Computed values

an unsaturated bond on a Si atom bonded to three N atoms, close to the interface of Si3N4 on GaN(1-100) (5.0 Å into the a-Si3N4 from interface 2) was studied in TASK (remark: one site in one model; shallow levels aren't counted), where its q (E_VBM ≤ EF ≤ E_CBM, GaN) equals 1 e.